Simulation summary

We ran HSE06-D3(BJ)//r2SCAN+rVV10 on the reaction Hf(NH3)* + 4 F* → Hf vacancy + HfF4(NH3)(g) at a top Hf atom (originally bonded to 6 F) on HfOF$_2$ (amorphous) (1.39 nm² slab cell) (remark: not checked against measurements; a state may be metastable; one site of one small amorphous model) and found that its desorption energy of the etch product is 2.84 eV.
We ran optB86b-vdW on r2SCAN geometries on $\mathrm{Mn_{i}}$ diffusion in RhSi (Pnma) (cell setting with b < a < c) (remark: not checked against measurements) and found that its migration barrier (along [010]) is 1.13 eV, its migration barrier (within the (100) plane) is 1.25 eV, its migration barrier (in all three dimensions) is 1.82 eV and its solution energy at the highest saddle (against bulk Mn) is 3.65 eV.
When an In atom (bonded to 3 Cl, and to 2 O of the surface) of intact adsorbed InCl3 on a-HfO$_2$ with OH coverage of 6.7 nm⁻² (areal coverage of 0.84 per square nanometer) is calculated with PBEsol ΔSCF on r2SCAN+rVV10 geometries (remark: not checked against measurements; one small patch, and a learned potential made the glass), the core-level In 3d5/2 binding-energy shift (relative to In bonded to 3 Cl in gaseous InCl3) is -3.19 eV.
We ran HSE06 on r2SCAN geometries on a Zn atom (bonded to 4 O; 3.59 Å from the defect) at an O vacancy holding one H (charge -1; as H on metal; the missing O was bonded to 2 In and 1 Zn; nearest metals In at 1.5 Å, In at 1.8 Å, Zn at 2.1 Å, Ga at 3.3 Å and Zn at 3.5 Å) in low-density a-InGaZnO$_4$ model with ρ = 5.24 g·cm⁻³ (remark: such values missed their lab check; a learned potential made the glass; it may ionize in a larger cell; metals trap two of the electrons, and in HSE06 such forms are almost never as stable as charge +1) and found that its quadrupole coupling C_Q of ⁶⁷Zn is 24.4 MHz.